| compound | space group | case | method | remark | result |
|---|---|---|---|---|---|
| TiN | Fm-3m, #225 | Zn diffusion by exchange with a vacancy, N-site substitutional–vacancy pair, vacancy also on the N site | optB86b-vdW on r2SCAN geometries | not checked against measurements; activation energies built on it missed their lab check | 3D migration barrier 2.77 eV; highest saddle-point energy for solute jumps, relative to the most stable solute–vacancy pair 2.13 eV |
| InP (F-43m) with Cd on 6.25% of the In sites (1.2×10²¹ cm⁻³) | - | periodic array of neutral dopants, at the undoped r2SCAN+rVV10 lattice, no spin-orbit coupling | TASK on r2SCAN geometries | not checked against measurements | rms hole–impurity matrix element times supercell volume at momentum transfer 0.76 Å⁻¹, 0.25 eV from the band edge 76 eV Å³ |
| clean NiSi(010) (Pnma setting, b the shortest axis) | - | C atom (in C2H5; bonded to 2 H and C, and to Si of the surface) of reacted ZnEt2 (split into C2H5Zn (on Ni and Si) and C2H5 (on Si)), at a coverage of 0.44/nm² | r2SCAN ΔSCF on r2SCAN+rVV10 geometries | its lab check passed, but had no case like this; the thin slab distorts; the surface is metastable, as it has a lower form; other products may be lower | C 1s XPS peak position on a Fermi-referenced binding-energy scale calibrated with one measured line 283.65 eV |
| bare Ru(0001) | - | reaction Ru(EtCp)2 → C14H17Ru* + H* (by C-H scission; Ru(EtCp)2 = bis(ethylcyclopentadienyl)ruthenium) at a full inhibitor layer of diethyl disulfide (bound by Et2S2 → 2 C2H5S*; 2.5 per nm²), 1.57 nm² cell | r2SCAN+rVV10 | not checked against measurements; an unconfirmed saddle; the inhibitors move aside, over an unknown barrier | ETS − E(separated reactants) 0.40 eV; activation barrier from the adsorbed state 1.01 eV; ΔETS = ETS(with inhibitor) − ETS(without inhibitor), best site on each surface 2.70 eV |
| gas-phase reaction SbPh3 → SbPh2 + Ph | - | - | a collision-limit estimate on ωB97M-V//PBE0-D3(BJ) | not checked against measurements | upper limit of log10 k∞ (k∞ in s⁻¹) at 200 °C -11.7; upper limit of log10 k∞ (k∞ in s⁻¹) at 300 °C -6.1; upper limit of log10 k∞ (k∞ in s⁻¹) at 400 °C -2.2 |
| gas-phase oxidative addition of NH3 to Rh(CH2CHCH2)(CO)2 to form RhH(CH2CHCH2)(NH2)(CO)2 | - | - | r2SCAN-D4//ωB97X-D3(BJ) | the same calculation in ωB97M-V missed its lab check on transition metals' reaction enthalpies; a species has a lower, rearranged form | molar reaction enthalpy ΔrH at T = 298 K 101.0 kJ/mol |
| clean W(110) | - | Sn atom (in C4H12N2Sn; bonded to 2 N, and to 4 W of the surface) of reacted Sn(NMe2)4 (split into C4H12N2Sn (on W) and 2 × C2H6N (on W)), at a coverage of 0.88/nm² | r2SCAN on r2SCAN+rVV10 geometries | other products may be lower | Bader effective charge of tin in the ground state 0.80 e; Bader charge on core-ionised Sn, counting the hole's positive charge 0.70 e; Bader electron gain ΔN of the adsorbate in response to core ionization (overestimates the transferred charge) 1.04 |
| Si | - | Pd at a substitutional site (Pd_Si), charge +1, spin 1/2, about C3v symmetry, nucleus: Si with 4 Si at 2.35 to 2.36 Å, 3.76 Å from the atom with the most spin, mean of 3 alike | HSE06 | the isotropic part lacks core polarization | smallest-magnitude principal value of the ²⁹Si hyperfine tensor -15.1 MHz; ²⁹Si hyperfine parameter A2 (principal values ordered by magnitude) -15.7 MHz; silicon-29 hyperfine interaction along the principal axis of strongest coupling -28.8 MHz |